Simulation summary

According to transition-state theory on PBEsol with r2SCAN+rVV10's prefactor, a single Mo adatom at a step along the close-packed direction of Mo(110) (remark: the same calculation in r2SCAN+rVV10 missed its lab check on barriers) has a ledge-diffusion hop rate per path along the step bottom at 25 °C of 31 s⁻¹, a ledge-diffusion hop rate per path along the step bottom at 100 °C of 5000 s⁻¹, a ledge-diffusion hop rate per path along the step bottom at 250 °C of 1.6e+06 s⁻¹ and a ledge-diffusion hop rate per path along the step bottom at 400 °C of 4e+07 s⁻¹.
At the transition-state theory on RPBE with r2SCAN+rVV10's prefactor level, Ir/Ir(111), single adatom at an A-type step with alternating Ir and W edge atoms (remark: the same calculation in r2SCAN+rVV10 missed its lab check on barriers; the added element's arrangement is assumed) shows a ledge-diffusion hop rate per path along the step bottom at 25 °C of 4.1e-13 s⁻¹, a ledge-diffusion hop rate per path along the step bottom at 100 °C of 4.4e-08 s⁻¹, a ledge-diffusion hop rate per path along the step bottom at 250 °C of 0.024 s⁻¹ and a ledge-diffusion hop rate per path along the step bottom at 400 °C of 35 s⁻¹.
At the transition-state theory on r2SCAN+rVV10 level, a single Cu adatom at an A step (with a square microfacet) of Cu(111) (remark: this method missed its lab check on barriers) shows a ledge-diffusion hop rate per path along the step bottom at 25 °C of 5.3e+06 s⁻¹, a ledge-diffusion hop rate per path along the step bottom at 100 °C of 8e+07 s⁻¹, a ledge-diffusion hop rate per path along the step bottom at 250 °C of 1.8e+09 s⁻¹ and a ledge-diffusion hop rate per path along the step bottom at 400 °C of 9.9e+09 s⁻¹.
At the transition-state theory on RPBE with PBEsol's prefactor level, a single Ru atom adsorbed at a close-packed step of Rh(100) (remark: the same calculation in r2SCAN+rVV10 missed its lab check on barriers; functionals disagree on its spin) shows a ledge-diffusion hop rate per path along the step bottom at 25 °C of 0.22 s⁻¹, a ledge-diffusion hop rate per path along the step bottom at 100 °C of 110 s⁻¹, a ledge-diffusion hop rate per path along the step bottom at 250 °C of 130000 s⁻¹ and a ledge-diffusion hop rate per path along the step bottom at 400 °C of 6.6e+06 s⁻¹.
At the transition-state theory on PBEsol level, a single W atom adsorbed at the B step edge (triangular microfacet) of Pt(111) (remark: the same calculation in r2SCAN+rVV10 missed its lab check on barriers; the adatom is metastable, as it's lower once it enters or rearranges the surface; the prefactor is assumed, and may be tenfold off) shows a ledge-diffusion hop rate per path along the step bottom at 25 °C of 16 s⁻¹, a ledge-diffusion hop rate per path along the step bottom at 100 °C of 3200 s⁻¹, a ledge-diffusion hop rate per path along the step bottom at 250 °C of 1.3e+06 s⁻¹ and a ledge-diffusion hop rate per path along the step bottom at 400 °C of 3.7e+07 s⁻¹.
According to transition-state theory on r2SCAN+rVV10 with RPBE's prefactor, the Co monomer at an A step (square microfacet) on Ni(111) (remark: this method missed its lab check on barriers) has a ledge-diffusion hop rate per path along the step bottom at 25 °C of 230000 s⁻¹, a ledge-diffusion hop rate per path along the step bottom at 100 °C of 6.8e+06 s⁻¹, a ledge-diffusion hop rate per path along the step bottom at 250 °C of 3.3e+08 s⁻¹ and a ledge-diffusion hop rate per path along the step bottom at 400 °C of 2.8e+09 s⁻¹.